Mg3Pt2In (P4/mmm) by hybrid DFT (HSE06) → energy of formation -0.72 eV/atom
LuMgPO (R-3m) by DFT (r2SCAN) → energy of formation -2.16 eV/atom
Mg5HgO6 (P-6m2) by DFT (r2SCAN) → energy of formation -2.41 eV/atom
Cu2SnSb (R3m) by DFT-LDA (remark: doubtful: it includes the strain energy of another functional's geometry) → energy of formation 0.14 eV/atom
AgLi2PS4 (I-42m) by DFT (PBEsol) → energy of formation -0.71 eV/atom
SrY3Zn2 (P4/mmm) by hybrid DFT (HSE06) (remark: doubtful: it includes the strain energy of another functional's geometry) → energy of formation -0.17 eV/atom
Zn3Cu (Pmmm) by hybrid DFT (HSE06) (remark: doubtful: it relaxed to a cell whose proportions differ from the given one's by over 8%) → energy of formation -0.04 eV/atom; vs experiment: Zn3Cu (phase not stated): formation enthalpy -30.1 kJ/mol (298 K)
W2MnS4Se2 (P3m1) by hybrid DFT (HSE06) (remark: not the ground state; doubtful: it includes the strain energy of another functional's geometry) → energy of formation -0.67 eV/atom